Simulation summary

crystal  space group  case  method  remark  result
MgYNi2Si2  P-3m1  -  r²SCAN  -  density of states within about 0.2 eV of the Fermi level 0.469 states/eV per atom; Drude plasma energy (mean over directions) 5.277 eV; Drude plasma energy (in the basal plane) 5.860 eV; Drude plasma energy (along c) 3.854 eV; resistivity times mean free path, ρλ (mean over directions) 10.82 10⁻¹⁶ Ω m²; resistivity times mean free path, ρλ (in the basal plane) 8.969 10⁻¹⁶ Ω m²
tetragonal C4HfMo2V  P4/mmm, No. 123  -  PBEsol  -  density of states within about 0.2 eV of the Fermi level 0.464 states/eV per atom; shear modulus (Hill average) 198.8 GPa; Young's modulus (Hill average) 493.2 GPa; elastic constant C11 663.3 GPa; elastic constant C12 143.9 GPa; elastic constant C13 139.8 GPa
monoclinic C4Ge5Si  Cm, No. 8  -  r²SCAN  -  density of states within about 0.2 eV of the Fermi level 0.086 states/eV per atom
monoclinic Au2STe2  C2/m, No. 12  -  LDA  doubtful: it relaxed to a cell whose proportions differ from the given one's by over 8%  density of states within about 0.2 eV of the Fermi level 0.360 states/eV per atom
tetragonal AuTi  P4/mmm, No. 123  -  r²SCAN  -  density of states within about 0.2 eV of the Fermi level 1.179 states/eV per atom; mean Fermi velocity 4.431 10⁵ m/s; Drude plasma energy (mean over directions) 6.631 eV; Drude plasma energy (in the basal plane) 6.975 eV; Drude plasma energy (along c) 5.882 eV; resistivity times mean free path, ρλ (mean over directions) 5.746 10⁻¹⁶ Ω m²
rhombohedral Cd2Fe3Si  R-3m, No. 166  -  LDA  -  density of states within about 0.2 eV of the Fermi level 0.865 states/eV per atom; spin polarisation near the Fermi level -59.07 %; largest spin moment on one atom 2.071 μB
trigonal In3Pd2  P-3m1, No. 164  +2.4% [0001] uniaxial strain, lateral dimensions fixed  PBEsol  -  density of states within about 0.2 eV of the Fermi level 0.298 states/eV per atom; uniaxial stress, positive in tension 4.091 GPa
TaS2  R-3m  +6.75% shear strain between [11-20] and [1-100]  LDA  -  density of states within about 0.2 eV of the Fermi level 0.516 states/eV per atom; mean Fermi velocity 5.272 10⁵ m/s
orthorhombic PSeZn  Pmn21, No. 31  constrained to the CoPSe lattice  HSE06  -  density of states within about 0.2 eV of the Fermi level 0.288 states/eV per atom
tetragonal Al3MoY4  I4/mmm, No. 139  -  HISS  -  density of states within about 0.2 eV of the Fermi level 0.303 states/eV per atom
tetragonal AlCaYZn  P4mm, No. 99  -  LDA (VWN)  -  density of states within about 0.2 eV of the Fermi level 0.609 states/eV per atom; mean Fermi velocity 3.721 10⁵ m/s
Ta2ZrWC2  P3m1  on the lattice of Ta2NbWC2  r²SCAN  -  density of states within about 0.2 eV of the Fermi level 0.203 states/eV per atom; Drude plasma energy (mean over directions) 1.907 eV; Drude plasma energy (in the basal plane) 2.068 eV; Drude plasma energy (along c) 1.535 eV; resistivity times mean free path, ρλ (mean over directions) 51.06 10⁻¹⁶ Ω m²; resistivity times mean free path, ρλ (in the basal plane) 44.42 10⁻¹⁶ Ω m²
CaYAg2Ge2  P-3m1  -  HSE06  -  density of states within about 0.2 eV of the Fermi level 0.396 states/eV per atom; shear modulus (Hill average) 39.21 GPa; Young's modulus (Hill average) 97.21 GPa; elastic constant C11 147.2 GPa; elastic constant C12 45.14 GPa; elastic constant C13 35.49 GPa
tetragonal AgPd2W  P4/mmm, No. 123  +1.5% biaxial strain parallel to (001)  HSE06  -  density of states within about 0.2 eV of the Fermi level 0.352 states/eV per atom; mean Fermi velocity 6.985 10⁵ m/s; energy relative to the unstrained cell 6.980 meV/atom; mean in-plane stress, positive in tension 4.708 GPa
orthorhombic B4MoSi  Immm, No. 71  constrained to the MoAlB4 lattice  PBEsol  -  density of states within about 0.2 eV of the Fermi level 0.262 states/eV per atom; Drude plasma energy (mean over directions) 6.172 eV; resistivity times mean free path, ρλ (mean over directions) 9.800 10⁻¹⁶ Ω m²
tetragonal Al4Cu2Ni  I4/mmm, No. 139  -  HSE06  -  density of states within about 0.2 eV of the Fermi level 0.186 states/eV per atom
trigonal C5HfSi2W2  P3m1, No. 156  -  optB88-vdW  -  density of states within about 0.2 eV of the Fermi level 0.551 states/eV per atom
orthorhombic AlN2VZr2  Imm2, No. 44  -  r²SCAN  doubtful: the average over energy may be far from the value at the Fermi level itself, and can even change the other way  density of states within about 0.2 eV of the Fermi level 0.633 states/eV per atom
WPtRu  P4/nmm  -  r²SCAN  -  density of states within about 0.2 eV of the Fermi level 0.575 states/eV per atom; Drude plasma energy (mean over directions) 5.508 eV; Drude plasma energy (in the basal plane) 6.423 eV; resistivity times mean free path, ρλ (mean over directions) 9.708 10⁻¹⁶ Ω m²; resistivity times mean free path, ρλ (in the basal plane) 7.097 10⁻¹⁶ Ω m²; resistivity times mean free path, ρλ (along c) 36.72 10⁻¹⁶ Ω m²
hexagonal CoCrN2  P63mc, No. 186  constrained to the CoMoN2 lattice  PBEsol  -  density of states within about 0.2 eV of the Fermi level 0.867 states/eV per atom; spin polarisation near the Fermi level -38.76 %; largest spin moment on one atom 0.885 μB
B2 CoGa  -  at a pressure of 3 GPa  LDA  -  density of states within about 0.2 eV of the Fermi level 0.673 states/eV per atom; mean Fermi velocity 2.772 10⁵ m/s
hexagonal AsPtSr  P63/mmc, No. 194  -  rSCAN  -  density of states within about 0.2 eV of the Fermi level 0.607 states/eV per atom
orthorhombic NNb2Ta  Cmmm, No. 65  constrained to the TaCr2N lattice  AM05  -  density of states within about 0.2 eV of the Fermi level 0.521 states/eV per atom; mean Fermi velocity 5.054 10⁵ m/s
platinum (Pt)  -  +2% [001] uniaxial strain  HISS  -  density of states within about 0.2 eV of the Fermi level 1.279 states/eV per atom; mean Fermi velocity 5.359 10⁵ m/s; energy relative to the unstrained cell -0.583 meV/atom; uniaxial stress, positive in tension 0.895 GPa
BAs  P63/mmc  -  r²SCAN  -  density of states within about 0.2 eV of the Fermi level 0.301 states/eV per atom; mean Fermi velocity 11.78 10⁵ m/s; energy relative to the zinc blende structure 1153 meV/atom
Cu3Au-type Ir3Ti  -  +2% biaxial strain parallel to (111)  r²SCAN  -  density of states within about 0.2 eV of the Fermi level 0.688 states/eV per atom; mean Fermi velocity 4.699 10⁵ m/s; energy relative to the unstrained cell 24.34 meV/atom; mean in-plane stress, positive in tension 12.93 GPa
cubic Ag2AuIn  F-43m, No. 216  -  r²SCAN  -  density of states within about 0.2 eV of the Fermi level 0.259 states/eV per atom; Drude plasma energy (mean over directions) 8.394 eV; resistivity times mean free path, ρλ (mean over directions) 9.698 10⁻¹⁶ Ω m²
WNbCSn  P-6m2  -  MS-B86bl  -  density of states within about 0.2 eV of the Fermi level 0.633 states/eV per atom
IrSnSe4  C2/m  -0.8% biaxial strain in the (100) plane  HSE06+D3(BJ)  -  density of states within about 0.2 eV of the Fermi level 0.399 states/eV per atom; energy relative to the unstrained cell 1.585 meV/atom; mean in-plane stress, positive in tension -1.455 GPa
tetragonal BaGa2Mg4Si  P4/mmm, No. 123  -  PBEsol  -  density of states within about 0.2 eV of the Fermi level 0.337 states/eV per atom; shear modulus (Hill average) 33.80 GPa; Young's modulus (Hill average) 81.53 GPa; elastic constant C11 84.45 GPa; elastic constant C12 29.05 GPa; elastic constant C13 25.25 GPa
orthorhombic AlC4Hf2Ta  Pmmm, No. 47  -  LDA (VWN)  -  density of states within about 0.2 eV of the Fermi level 0.129 states/eV per atom
rhombohedral CoTa2V3  R-3m, No. 166  -  r²SCAN  -  density of states within about 0.2 eV of the Fermi level 1.142 states/eV per atom